Computed values

## an O vacancy with 2 N in place of 2 O beside it near the interface of amorphous SiO2 on amorphous InGaZnO4, 1.3 Å into the amorphous InGaZnO4 from interface 1
TASK results
remark: one site in one model; the glass itself may hold the carrier; the defect moves or rebonds away from this site; includes a wider rearrangement of the stack; an unsure charge correction; the same calculation in HSE06 missed its lab check
E_t − E_v (+6/+5), a-InGaZnO4: 0.15 eV
E_t − E_v (+6/+3), a-InGaZnO4: 0.65 eV
E_t − E_v (+5/+2), a-InGaZnO4: 0.86 eV